compound  case  method  remark  result
amorphous In-Ga-Zn oxide (In:Ga:Zn = 4:2:3)  O atom (neighbours Zn at 1.87 Å (which has 4 O), In at 2.06 Å (5 O), In at 2.08 Å (6 O)), defect-free, quenched sample 2  r2SCAN ΔSCF  not checked against measurements; a learned potential made the glass  O 1s core-level shift (CLS) from the mean O binding energy in the pristine film -0.50 eV
sapphire (aluminium oxide)  carbon-nitrogen pair (CO–NO), charge 0, spin 1/2, about C1 symmetry, nucleus: O with 4 Al at 1.83 to 1.97 Å, 2.55 Å from the atom with the most spin  HSE06 hybrid DFT  -  ¹⁷O HFC principal value Aii (lowest in magnitude) -5.22 MHz; intermediate-magnitude principal value of the ¹⁷O hyperfine tensor -5.31 MHz; ¹⁷O A-tensor eigenvalue of largest magnitude -24.7 MHz; core-polarization contribution to the ¹⁷O isotropic hyperfine coupling constant 5.01 MHz